Calculations on near-interface Mg_In in an a-HfO2/a-In3GaZn2O8 stack (6-coordinated site (all O) in amorphous In3GaZn2O8, 1.1 Å away from interface 2) with HISS (remark: one site in one model; involves a charge at which the stack's own anions bond to each other; not converged with the cell's size; the same calculation in HSE06 missed its lab check) yield a (+1/-1) charge transition level above the VBM of amorphous In3GaZn2O8 of 1.90 eV.